Simulation summary

| crystal | space group | system | theory | remark | association energy (Ge_{Zr}× + V_{Zr}× -> (Ge_{Zr}-V_{Zr})×, positive if bound) [eV] |
|---|---|---|---|---|---|
| monoclinic zirconium dioxide | No. 14 | complex formed by a germanium substitutional on zirconium and a missing zirconium atom (GeZr–VZr) | PBE0 | the host may rearrange around Ge_Zr–v_Zr(0); the host may rearrange around v_Zr(0); v_Zr can rearrange into a lower defect | 0.75 |